Computed values

Calculations on BaSrSTe [R3m] with r2SCAN meta-GGA yield a formation energy from the elements of -2.23 eV per atom.
With GGA-PBEsol, we obtain for Mg2SiS4 [Fd-3m] a formation energy from the elements of -1.05 eV per atom.